First-principles data

Pb2SrO2Cl2 in C2/m
functional: rVV10
lowest optical phonon at the zone centre (negative if imaginary): 51.50 cm⁻¹

Al4PAsSb2 (11-20) in P3m1, film thickness 6.2 Å
functional: DFT-HSE06
mean distance to the nearest neighbour: 2.475 Å
distance between the film's outermost nuclei: 4.906 Å
shortest distance between two atoms: 2.299 Å

Ga2In3P2Sb3 (11-20) in R3m, film thickness 6.5 Å
functional: DFT-HSE06
computed band gap: 0.84 eV

CrPd5Te in P4/mmm, neutral Te vacancy, 28-atom cell
functional: r2SCAN+rVV10
remark: not the ground state
density of states within about 0.4 eV of the Fermi level: 0.806 states/eV per atom
spin polarisation near the Fermi level: 47.81 %
net spin moment of the cell: 13.79 μB
largest spin moment on one atom: 3.520 μB

rubidium strontium tantalum oxide RbSr2TaO5 in Immm
functional: r2SCAN+rVV10
mean electron mass: 1.45 electron masses

PbCs2F2Cl2 in I4/mmm
functional: r2SCAN+SOC
hole mass (harmonic mean over directions): 0.685 m_e

Ba2ZnBi2 intermetallic in Cmc21, (100)-oriented surface, film thickness 7.3 Å
functional: DFT-PBEsol
ionization potential: 3.43 eV

Sc6PAs5 in C2/m
functional: HISS
computed band gap: 0.00 eV

Be17Hf2 intermetallic in R-3m, Zr substituting for Hf, substituted fraction x = 1/4
functional: DFT-PBEsol
substitution energy: -0.15 eV

NbCs2Cl4I2 (100) in I4/mmm, film thickness 3.9 Å
functional: optB88-vdW
remark: doubtful: it includes the strain energy of another functional's geometry
surface energy: 0.23 J/m²

Hf3Ti2Sb3 in P63/mcm, neutral Sb-on-Ti antisite, 32-atom cell, from the pure elements
functional: DFT-HSE06
remark: doubtful: it includes the strain energy of another functional's geometry
defect formation energy: 3.56 eV

cesium bromide CsBr2 in I4/mmm, (100)-oriented surface, film thickness 12.2 Å
functional: MS2
remark: doubtful: it includes the strain energy of another functional's geometry
surface energy: 0.21 J/m²

CoNiCu3 intermetallic in R3m, (11-20)-oriented surface, film thickness 5.0 Å
functional: DFT-PBEsol
net moment: 0.43 μB per atom

Ti6Ni7Al16 in Fm-3m, neutral Ni vacancy (site 2 of 2), 29-atom cell
functional: DFT-PBEsol
density of states within about 0.4 eV of the Fermi level: 0.455 states/eV per atom

LiNi2Si, (110) film, about 10 Å thick
functional: DFT (LDA)
work function: 4.28 eV

HgZn2S2Te in P3m1, neutral S-on-Hg antisite, 24-atom cell, from the pure elements
functional: r2SCAN+D3(BJ)-ATM
defect formation energy: 2.27 eV

indium aluminum oxide InAlO3 in Cmc21
functional: rev-vdW-DF2
hole mass (harmonic mean over directions): 1.794 m_e
median energy of the optical transitions: 8.880 eV

La2Cu2GeSn in P-6m2
functional: DFT-PBEsol
density of states within about 0.4 eV of the Fermi level: 0.500 states/eV per atom

potassium gold sulfide KAuS3 in C2/c, (001)-oriented surface, film thickness 10.3 Å
functional: DFT-r2SCAN
ionization potential: 5.09 eV

Pt6Ni5Al in C2/m, (100) surface, 12.9 Å film
functional: DFT-PBEsol
computed band gap: 0.00 eV

Ag4Al7 intermetallic in C2/m, (100)-oriented surface, film thickness 9.1 Å
functional: DFT-r2SCAN
density of states within about 0.2 eV of the Fermi level: 0.287 states/eV per atom

LaBiO3 in Pnma
functional: DFT-PBEsol
lowest optical phonon at the zone centre (negative if imaginary): 33.22 cm⁻¹

LuFe2 in P63/mmc, Ti substituting for Lu, 25% Ti
functional: DFT-PBEsol
remark: doubtful
lattice constant a: 4.891 Å
lattice constant c: 7.999 Å
mean distance from the doped site to its 16 nearest neighbours: 2.876 Å
change in volume per atom: -3.479 %

La2Pd6Sn intermetallic in P-3m1, (10-11)-oriented surface, film thickness 3.9 Å
functional: DFT-HSE06
remark: doubtful: it includes the strain energy of another functional's geometry
surface energy: 1.05 J/m²